Simulation summary

We ran GGA-PBEsol on Pt₃Rh in P4/mmm and found that its formation energy is 0.00 eV per atom.

We ran HISS on manganese incorporated on the iron sublattice in FeRbCs₂F₆ in Fm3̄m (1 in 4) and found that its total spin magnetic moment of the cell is 19 Bohr magnetons and its largest local magnetic moment (spin contribution) is 4.332 Bohr magnetons.

When Ca4HfNb3N8 in R-3m is calculated with vdW-DF3-opt1, the formation energy is -1.58 eV per atom.

We ran r2SCAN+rVV10 on the (010) surface of orthorhombic NiGe in Pnma (3.4 Å film) (remark: doubtful: it includes the strain energy of another functional's geometry) and found that its surface formation energy is 1.58 J/m2.

When a ScNa₃Br₆(0001) slab in P3̄1c (6.5 Å film) is calculated with r²SCAN, the electron affinity is 2.76 eV.

We ran SevenNet-0 (machine-learned potential) on neutral carbon in an interstitial position in BiCu₆O₈ in Fm3̄m (30-atom cell, from the pure elements) and found that its E_form is 0.97 eV.

When Sn₂BeMgAs₄ in I4̄ is calculated with GGA-PBEsol, the elastic stiffness c13 is 44.93 GPa, the elastic stiffness c33 is 91.62 GPa, the elastic stiffness c44 is 38.18 GPa, the polycrystalline Poisson's ratio ν (Hill average) is 0.285, the polycrystalline longitudinal sound velocity is 4.496 km s⁻¹ and the aggregate shear-wave velocity VS is 2.465 km s⁻¹.

When Ti₂HfN₃ in C2/m is calculated with r²SCAN, the average volume per atom is 10.3 Å³/atom.

We ran r²SCAN on the (311) surface of VIr3 in Pm-3m (3.4 Å film) and found that its surface formation energy is 3.30 J/m2.

When scandium incorporated on the arsenic sublattice (6-fold site) in As₂Se₃ in C2/m (1 in 12) is calculated with r2SCAN+D3(BJ), the substitution energy E_sub is -4.65 eV.

We ran HSE on Fe₃CrNb₂ in R3̄m and found that its electronic density of states near the Fermi level (within about 0.4 eV) is 0.843 states/eV per atom.

We ran r²SCAN on phosphorus incorporated on the arsenic sublattice in rock salt InAs (1 in 16) and found that its electronic density of states near the Fermi level (within about 0.4 eV) is 0.524 states/eV per atom.